First-principles data

1. Si (Fd3̄m), F interstitial at the 90° Shockley partial dislocation, Burgers vector 1/6⟨112⟩, line along ⟨110⟩, glide plane (111), core structure: glide set, with the double-period reconstruction, one defect per 15.4 Å of line: r2SCAN distance between F and its closest neighboring atom at the core, charge +1 1.81 angstrom, Loewdin partial charge of the fluorine atom at the dislocation core, for overall defect charge +1 -0.42 e, distance of the lowest-energy site from the dislocation core centre, charge state +1 3.0 angstrom, excess Voronoi volume of its most stable site in the clean dislocation core, for charge state +1 4.5 %
2. MgPd₂ (Pnma), r²SCAN meta-GGA geometry, axes labelled c, a, b from longest to shortest: r²SCAN + Boltzmann transport with a constant mean free path (remark: this method missed its lab check; so anisotropic that a polycrystal's value can lie far from the mean) apparent carrier conc. n_Hall at 295 K (from magnitude of avg. R_H) 1.95 ×10²² cm⁻³, Hall mobility at 295 K normalized to a 1 nm mean free path 1.75 cm²/(V s)
3. amorphous Si3N4 with 4.3 NH2 and 4.3 NH per nm², reaction N-H* + MoCl5 → N-MoCl4* + HCl at a full inhibitor layer of dichlorodimethylsilane (bound by SiMe2Cl2 + H* → SiC2H6Cl* + HCl; 2.6 per nm²), 1.16 nm² cell: rev-vdW-DF2//r²SCAN+rVV10 (remark: not checked against measurements; its edge-sharing tetrahedra may be unusually reactive; one patch of a glass that a learned potential made; the slab has a lower form) reaction energy to the fully separated products, referenced to the separated reactants 0.02 eV
4. α-cristobalite SiO₂(101) surface with 4.9 single silanol groups per nm², C atom (bonded to 3 H and Al; C-Al 1.96 Å) of intact adsorbed AlMe2Cl, 0.61 nm⁻² coverage: r²SCAN on r²SCAN+rVV10 geometries ground-state q_Bader(C) -0.70 e, atoms-in-molecules (AIM) charge on C with the core vacancy present and its charge counted -1.40 e, ΔN_Bader of the adsorbate (core-hole state minus ground state, overestimates charge transfer) 0.08
5. clean (0001) surface of the α polymorph of Al₂O₃, reaction Hf(NEtMe)4 → Hf(NEtMe)3* + NEtMe* (dissociative adsorption), surface cell area 1.37 nm²: r²SCAN+rVV10 (remark: not checked against measurements) E_ads of the unreacted molecule (negative = bound) -6.22 eV, E(product) − E(separated reactants) -5.75 eV, reaction energy ΔE, separated reactants → product, at the most favorable site found -6.16 eV
6. gaseous Si(NHMe), name: (methylamido)silicon: B2GP-PLYP-D3(BJ)//ωB97X-D3(BJ) (remark: not checked against measurements) first vertical ionization energy 6.64 eV, adiabatic ionization energy 6.58 eV
7. CH₂CHCH₂ adsorbate on the Al/Co-terminated CoAl(110) facet: rev-vdW-DF2 Bader charge on the adsorbate (net) -0.50 e, ΔΦ_ads at an area of 0.91 nm² per adsorbate -0.48 eV, highest harmonic vibrational frequency of the adsorbate 3059 cm-1
8. F/Ru(0001), 1.7 F/nm², most stable site: r²SCAN+rVV10 on rescaled rev-vdW-DF2 geometries (remark: the same calculation in rev-vdW-DF2 missed its lab check on pure metals) adsorption energy (F taken from gaseous HF minus ½ H2, negative if exothermic) -0.57 eV
9. InGaZnO₄ (amorphous, low density, 4.75 g/cm³), O atom (bonded to 1 Ga and 2 Zn; 3.56 Å from the defect) at an O vacancy (charge +2; the missing O was bonded to 1 In and 3 Zn; nearest metals In at 2.0 Å, Zn at 2.0 Å, Zn at 2.3 Å, Zn at 3.1 Å and Zn at 3.2 Å): LAK on r²SCAN geometries (remark: such values missed their lab check; a learned potential made the glass) ¹⁷O C_Q 4.18 MHz
10. gaseous ScCl3(py), py: pyridine: PBE0-D3(BJ) molecular dipole 8.59 D, HOMO energy, E_HOMO -8.37 eV, computed ε_LUMO − ε_HOMO 5.71 eV, zero-point vibrational energy (ZPVE) 249.3 kJ mol⁻¹, standard molar entropy at 298 K 470 J/(mol K), harmonic ν̃ of the most intense IR band 450 cm-1
11. gas-phase ion-pair formation e⁻ + GeMe(CF3) → Ge(CF3)⁺ (rearranged) + CH3⁻ + e⁻: CCSD(T)//ωB97X-D3(BJ) (remark: not checked against measurements) thermodynamic threshold energy at 0 K 10.07 eV
12. anatase TiO₂:B,F (1 B replacing Ti, 1 F replacing O, 8-formula-unit cell), most stable configuration found, fully relaxed cell, P1 symmetry, ideal anatase axes with a ≤ b: LDA (remark: the same calculation in r2SCAN+rVV10 missed its lab check; the cell is polar, so this may be a frozen ferroelectric's response) soft-mode frequency (E ∥ a) 90 cm-1, ω_soft (E ∥ b) 233 cm-1, soft-mode frequency along the c axis 284 cm-1, relative contribution of the soft mode to the lattice dielectric constant along a 0.10, Δε_soft/ε_ion along b 0.10, proportion of the ionic dielectric response along c arising from the soft phonon 0.10